Calculated properties

We ran B3LYP-D4/C-PCM on the second transition state in the aqueous cleavage of the Al-N bond of Al(OH)F(H2O)-NHAl(OH)2(H2O) (a cluster model of AlN) by HF2⁻ (3 further explicit waters, etchant at 1 mol/L, a path on which the metal first binds the new group; at this point: Al-F forms) and found that its Al-N distance (bond to the leaving group) is 1.954 Å, its magnitude of the imaginary frequency is 106 cm-1, its Al-F distance (forming bond) is 2.724 Å and its angle between the forming bond and the bond to the leaving group is 72 degrees.
When an intermediate of the gas-phase ligand exchange Hf(N(CH3)2)3Cp + AlH3 → HfH(N(CH3)2)2Cp + AlH2(N(CH3)2) (singlet, with both the old and the new bonds) is calculated with ωB97X-D3(BJ), the Al-N distance (bond that the reaction forms) is 1.92 Å and the Al-N Mayer bond order (bond that the reaction forms) is 0.66.
When an intermediate of the gas-phase ligand exchange Sc(Me-amd)Cp2 + AlCl3 → ScCp2Cl + Al(Me-amd)Cl2 (singlet, with both the old and the new bonds; Me-amd: N,N'-dimethylacetamidinate) is calculated with ωB97X-D3(BJ), the Al-N distance (bond that the reaction forms) is 1.86 Å and the Al-N Mayer bond order (bond that the reaction forms) is 0.86.
We ran ωB97X-D3(BJ) on the gas-phase ligand exchange via proton transfer AlH(CH3)2 + (CH3)3CNH2 → Al((CH3)3CNH)(CH3)2 + H2 and found that its Al-N distance (new bond in the first product) is 1.78 Å, its Al-N Mayer bond order (new bond in the first product) is 1.21, its Hirshfeld charge on the Al in the first product is 0.56 e, its H-H distance (new bond in the second product) is 0.76 Å and its H-H Mayer bond order (new bond in the second product) is 1.00.
When the product complex of the gas-phase ligand exchange Sc(N(CH3)2)3 + Al(CH3)3 → Sc(N(CH3)2)2(CH3) + Al(N(CH3)2)(CH3)2 (singlet) is calculated with ωB97X-D3(BJ), the Al-N distance (bond that the reaction forms) is 1.96 Å and the Al-N Mayer bond order (bond that the reaction forms) is 0.57.
We ran ωB97X-D3(BJ) on the reactant complex of the gas-phase ligand exchange Ti(N(CH3)2)3Cp + AlCl3 → Ti(N(CH3)2)2CpCl + Al(N(CH3)2)Cl2 (singlet) and found that its Al-N distance (bond that the reaction forms) is 1.94 Å and its Al-N Mayer bond order (bond that the reaction forms) is 0.66.
We ran B3LYP-D4/C-PCM on transition state 2 for aqueous-phase rupture of the Al–N bond by F⁻ in an Al(OH)F(H2O)-NHAl(OH)2(H2O) cluster representing AlN (3 further explicit waters, etchant at 1 mol/L, a path on which the metal first binds the new group; at this point: Al-N breaks) and found that its Al-N distance (bond to the leaving group) is 2.919 Å and its magnitude of the imaginary frequency is 124 cm-1.